First-principles data

1. Sc<sub>4</sub>InAl<sub>2</sub>N<sub>7</sub> (space group No. 8): PET-OMAD-S (machine-learned potential) formation energy -1.49 eV atom⁻¹
2. Al<sub>3</sub>V<sub>3</sub>N<sub>8</sub> (space group No. 174), neutral nitrogen vacancy (Vac<sub>N</sub>) (next to 3 Al), 28-atom host supercell, chemical potentials taken from the elemental phases: PBE (remark: doubtful: it includes the strain energy of another functional's geometry) E<sub>f</sub> 2.33 eV
3. HfTi<sub>3</sub>AuZn (space group No. 8): PBEsol DOS near E<sub>F</sub> (about ±0.4 eV) 0.741 states/eV per atom, mixing enthalpy with respect to C2/m Hf<sub>4</sub>AuZn and C2/m Ti<sub>4</sub>AuZn 16.48 meV/atom
4. CuAl2-type chromium diantimonide: PBEsol a-axis lattice constant 6.415 Å, unit-cell edge length c 5.659 Å